First-principles data

RPBE on rescaled rev-vdW-DF2 geometries predicts that P in place of one Pd atom 2.3 Å below the Pd(111) surface (P relaxes off the site) (remark: the same calculation in rev-vdW-DF2 missed its lab check on pure metals) has a substitution energy (P taken from gaseous PH3 minus 3/2 H2, Pd returned to solid Pd) of -1.14 eV and a segregation energy (from the like site 4.5 Å deep, negative if this site is favored) of -0.33 eV.
r2SCAN+rVV10 on rescaled rev-vdW-DF2 geometries gives Cl_Si in RhSi(011) (MnP type, Si termination, depth 2.6 Å) (axes b < a < c) (remark: the same calculation in rev-vdW-DF2 missed its lab check on pure metals) a substitution energy (Cl taken from gaseous HCl minus ½ H2, Si returned to solid Si) of 4.26 eV and a segregation energy (from the like site 4.2 Å deep, negative if this site is favored) of 0.70 eV.
RPBE on r2SCAN geometries predicts that Ru_W in a-WN (mean over sites) (remark: not checked against measurements; a learned potential made the glass) has a substitution energy (against bulk Ru and bulk W) of 0.89 eV.
BEEF-vdW on rescaled rev-vdW-DF2 geometries predicts that Ru in place of one Co atom 4.3 Å below the Co/Si-terminated CoSi(100) surface (remark: the same calculation in rev-vdW-DF2 missed its lab check on pure metals; the clean slab may be magnetic) has a substitution energy (Ru taken from solid Ru, Co returned to ferromagnetic solid Co) of 0.27 eV.
RPBE on rescaled rev-vdW-DF2 geometries gives Cl in place of one Si atom in the top plane of the Mo/Si-terminated tetragonal MoSi2(110) surface (Cl relaxes off the site) (remark: the same calculation in rev-vdW-DF2 missed its lab check on pure metals) a substitution energy (Cl taken from gaseous HCl minus ½ H2, Si returned to solid Si) of 0.08 eV and a segregation energy (from the like site 4.5 Å deep, negative if this site is favored) of -4.44 eV.
rev-vdW-DF2 gives substitutional Sb at a top-layer Si site of the Si-terminated TaSi2(10-12) surface (remark: this method missed its lab check on pure metals) a substitution energy (Sb taken from gaseous SbH3 minus 3/2 H2, Si returned to solid Si) of -2.00 eV and a segregation energy (from the like site 4.2 Å deep, negative if this site is favored) of -2.20 eV.
rev-vdW-DF2 gives substitutional Ge at the Al site 2.1 Å below the Al/Ni-terminated NiAl(110) surface (remark: this method missed its lab check on pure metals) a substitution energy (Ge taken from solid Ge, Al returned to solid Al) of 0.93 eV and a segregation energy (from the like site 4.2 Å deep, negative if this site is favored) of -0.15 eV.
BEEF-vdW on rescaled rev-vdW-DF2 geometries predicts that F in place of one Mo atom in the top plane of the stepped Mo(321) surface (F relaxes off the site) (remark: the same calculation in rev-vdW-DF2 missed its lab check on pure metals; metastable, as the impurity lies lower away from the site) has a substitution energy (F taken from gaseous HF minus ½ H2, Mo returned to solid Mo) of -1.30 eV and a segregation energy (from the like site 4.0 Å deep, negative if this site is favored) of -5.12 eV.
RPBE on rescaled rev-vdW-DF2 geometries predicts that Si-terminated C54-TiSi2(111) with one Ti atom 1.0 Å below the surface replaced by Ru (axes a < b < c) (remark: the same calculation in rev-vdW-DF2 missed its lab check on pure metals; the clean surface is partly reconstructed) has a substitution energy (Ru taken from solid Ru, Ti returned to solid Ti) of -0.18 eV and a segregation energy (from the like site 4.7 Å deep, negative if this site is favored) of -0.78 eV.
rev-vdW-DF2 gives substitutional W at a top-layer Si site of the Si-terminated Mo3Si(110) surface (remark: this method missed its lab check on pure metals) a substitution energy (W taken from solid W, Si returned to solid Si) of 3.05 eV and a segregation energy (from the like site 3.2 Å deep, negative if this site is favored) of 0.99 eV.
r2SCAN+rVV10 on rescaled rev-vdW-DF2 geometries gives Cu in place of one Co atom in the top plane of the ferromagnetic Co(0001) surface (remark: the same calculation in rev-vdW-DF2 missed its lab check on pure metals) a substitution energy (Cu taken from solid Cu, Co returned to ferromagnetic solid Co) of 0.16 eV and a segregation energy (from the like site 4.0 Å deep, negative if this site is favored) of -0.32 eV.
r2SCAN+rVV10 on rescaled rev-vdW-DF2 geometries gives As-substituted Al3Ti(110) (Al-terminated, one Al → As, site depth 1.1 Å) (remark: the same calculation in rev-vdW-DF2 missed its lab check on pure metals) a substitution energy (As taken from gaseous AsH3 minus 3/2 H2, Al returned to solid Al) of -1.12 eV and a segregation energy (from the like site 4.0 Å deep, negative if this site is favored) of -0.10 eV.
rev-vdW-DF2 gives C in place of one Nb atom 2.2 Å below the Nb(110) surface (C relaxes off the site) (remark: this method missed its lab check on pure metals; metastable, as a structure with a displaced host atom lies over 1 eV lower) a substitution energy (C taken from gaseous CH4 minus 2 H2, Nb returned to solid Nb) of 3.00 eV and a segregation energy (from the like site 4.6 Å deep, negative if this site is favored) of 0.06 eV.
rev-vdW-DF2 gives one Cu atom filling a single Ir vacancy 2.3 Å beneath the Al/Ir-terminated (110) facet of IrAl (remark: this method missed its lab check on pure metals) a substitution energy (Cu taken from solid Cu, Ir returned to solid Ir) of 1.10 eV and a segregation energy (from the like site 4.4 Å deep, negative if this site is favored) of -0.40 eV.
r2SCAN predicts that Sn_Ta in a-Cu50Ta50 (mean over sites) (remark: not checked against measurements; a learned potential made the glass; only 2 sites gave a value) has a substitution energy (against bulk Sn and bulk Ta) of 0.07 eV.
PBEsol on r2SCAN geometries predicts that Rh_Ta in a-Ta75Si25 (mean over sites) (remark: not checked against measurements; a learned potential made the glass) has a substitution energy (against bulk Rh and bulk Ta) of -1.00 eV.
rev-vdW-DF2 predicts that Br-substituted Al3Ta(110) (Al-terminated, one Al → Br, site depth 5.3 Å) (remark: this method missed its lab check on pure metals) has a substitution energy (Br taken from gaseous HBr minus ½ H2, Al returned to solid Al) of 3.54 eV.
BEEF-vdW on rescaled rev-vdW-DF2 geometries predicts that B in place of one Ti atom 0.2 Å below the Si/Ti-terminated Ti5Si3(0001) surface (B relaxes off the site) (remark: the same calculation in rev-vdW-DF2 missed its lab check on pure metals) has a substitution energy (B taken from gaseous BH3 minus 3/2 H2, Ti returned to solid Ti) of 0.61 eV and a segregation energy (from the like site 5.1 Å deep, negative if this site is favored) of -1.71 eV.
rev-vdW-DF2 predicts that Pt_Rh in Rh(100) (site depth 3.7 Å) (remark: this method missed its lab check on pure metals) has a substitution energy (Pt taken from solid Pt, Rh returned to solid Rh) of -0.06 eV.
RPBE on rescaled rev-vdW-DF2 geometries predicts that O-doped stepped Ru(10-15) (one dopant atom on the Ru site 3.9 Å below the surface) (O relaxes off the site) (remark: the same calculation in rev-vdW-DF2 missed its lab check on pure metals) has a substitution energy (O taken from gaseous H2O minus H2, Ru returned to solid Ru) of 3.93 eV.
rev-vdW-DF2 gives substitutional Zn at the Ni site 0.5 Å below the Ni/Si-terminated NiSi(111) surface (axes b < a < c) (remark: this method missed its lab check on pure metals) a substitution energy (Zn taken from solid Zn, Ni returned to ferromagnetic solid Ni) of 0.68 eV and a segregation energy (from the like site 4.0 Å deep, negative if this site is favored) of -1.33 eV.
BEEF-vdW on rescaled rev-vdW-DF2 geometries predicts that B in place of one Ni atom in the top plane of the ferromagnetic Ni(100) surface (remark: the same calculation in rev-vdW-DF2 missed its lab check on pure metals) has a substitution energy (B taken from gaseous BH3 minus 3/2 H2, Ni returned to ferromagnetic solid Ni) of -1.04 eV and a segregation energy (from the like site 5.2 Å deep, negative if this site is favored) of -0.93 eV.
RPBE on rescaled rev-vdW-DF2 geometries gives the δ-Ni2Si(100) slab in which one Si atom 3.1 Å below the Ni-terminated surface is replaced by O (axes b < a < c, O relaxes off the site) (remark: the same calculation in rev-vdW-DF2 missed its lab check on pure metals; the clean slab may be magnetic) a substitution energy (O taken from gaseous H2O minus H2, Si returned to solid Si) of 4.11 eV.
rev-vdW-DF2 gives Mg in place of one Cu atom 1.0 Å below the Al-terminated θ-CuAl2(001) surface (remark: this method missed its lab check on pure metals) a substitution energy (Mg taken from solid Mg, Cu returned to solid Cu) of 1.07 eV and a segregation energy (from the like site 3.5 Å deep, negative if this site is favored) of -0.56 eV.